[r2SCAN+rVV10] ZrOTe (P4/nmm): average on-site IFC (Zr) = 219 N/m, average on-site IFC (O) = 194 N/m, average on-site IFC (Te) = 94 N/m
[DFT (r2SCAN)] Ag2InGaO4 (P-3m1): band center of the strongest IR absorption = 535 cm-1, IIR of the strongest band = 1583 km/mol, IR intensity summed over all modes = 4259 km/mol, ωLO,max = 668 cm-1